| Compound | Space group | Case | Functional | Remark | Result |
|---|---|---|---|---|---|
| monoclinic In₂Ga₂N₃As | Cm | - | DFT-PBEsol | - | average DOS within approximately ±0.2 eV of the Fermi level 0.114 states/eV per atom; shear modulus (VRH average) 44.12 GPa; Young's modulus (Voigt–Reuss–Hill average) 116.5 GPa; isotropic Poisson ratio (VRH) 0.321; Vickers hardness (empirical model) 6.662 GPa; polycrystalline longitudinal elastic wave velocity vl 5.130 km/s |
| triclinic Mg₄Si₄SeO₁₁ | P1 | middle dopant pair | DFT-PBEsol | - | theoretical highest occupied to lowest unoccupied eigenvalue gap 2.636 eV |
| orthorhombic CuNi₃O₄ | Fmmm | - | rev-vdW-DF2 | doubtful: it includes the strain energy of another functional's geometry | E_form -0.95 eV per atom |
| TiSbSe₄ | - | 2D sheet | DFT-r2SCAN | - | WF 5.73 eV |
| tetragonal Ti₃Al | I4/mmm | (100) surface, 3.9 Å thick | DFT (LDA) | - | average DOS within approximately ±0.2 eV of the Fermi level 1.479 states/eV per atom |
| α-AgVO₃ | - | (001) surface, 7.9 Å thick | HISS | - | theoretical direct gap Eg,dir 3.796 eV |
| cubic Mn₆FeGaN₂ | Fm3̄m | substitutional O on the N site (ON), 1 of 8 replaced | HISS | - | total spin magnetic moment of the cell 100.2 Bohr magnetons; maximum spin magnetic moment on a single atom 3.637 Bohr magnetons |
| orthorhombic Ca₂MgAu₃Al₄ | C222 | substitutional Pb on the Al site (PbAl) (site 1 of 3), 1 of 12 replaced | DFT-r2SCAN | - | cell parameter a 6.088 Å; b-axis lattice constant 6.092 Å; cell length c 11.33 Å; average distance from the dopant site to its 4 nearest neighbors 2.819 Å; relative change in volume per atom 2.290 % |
| trigonal S | P3₂ | substitutional Li atom (LiS) (site 2 of 2), 1 of 27 replaced | r2SCAN+D3(BJ) | - | total spin magnetic moment of the cell 1 Bohr magnetons; maximum spin magnetic moment on a single atom 0.193 Bohr magnetons |
| hexagonal Ti₂NAs | P6₃/mmc | - | HSE12s | - | average DOS within approximately ±0.4 eV of the Fermi level 0.271 states/eV per atom |
| monoclinic BaSrAg₂Au₂Sn₂Se₈ | P2 | - | DFT-HSE06 | - | BaAgAuSnSe₄–SrAgAuSnSe₄ mixing energy (C2 endmembers as reference) 1.105 meV/atom |
| orthorhombic CaIrGa₄ | Pmma | - | HISS | - | theoretical band gap 0.00 eV |
| rhombohedral BaCa₂Mg₂In₂ | R3̄m | (112̄0) surface, 5.1 Å thick | DFT-PBEsol | - | theoretical band gap 0.00 eV |
| orthorhombic In₂GaBP₄ | Pmm2 | - | DFT-r2SCAN | - | shear modulus (VRH average) 49.32 GPa; Young's modulus (Voigt–Reuss–Hill average) 124.0 GPa; Ga₃BP₄–In₃BP₄ mixing energy (Pmm2 endmembers as reference) 37.98 meV/atom; isotropic Poisson ratio (VRH) 0.257; Vickers hardness (empirical model) 7.448 GPa; polycrystalline longitudinal elastic wave velocity vl 5.830 km/s |
| orthorhombic Pb₂HgF₆ | Immm | - | HISS+SOC | - | conduction-band effective mass 0.99 m₀ |
| GaSF | - | substitutional Sn on the Ga site (SnGa) in a sheet, 1 of 12 replaced | r2SCAN+D3(BJ)-ATM | - | total spin magnetic moment of the cell 1 Bohr magnetons; maximum spin magnetic moment on a single atom 0.174 Bohr magnetons |